1. amorphous Ge40Sb17Se43: a learned potential mass per unit volume 4.940 g/cm3, number density 35.54 atoms/nm³, mean coordination number (MCN) 3.09
2. InGaHfOx glass (In:Ga:Hf = 67:26:7): r²SCAN (remark: a learned potential made the glass) DC dielectric constant 16.2
3. amorphous Ge28Se39Te33: r²SCAN with HSE06's shift (remark: a learned potential made the glass) refractive index (1550 nm) 3.176
4. Sb–Te–Se glass (59 at.% Sb, 23 at.% Te and 18 at.% Se): r²SCAN with HSE06's shift (remark: a learned potential made the glass) refractive index (1550 nm) 5.356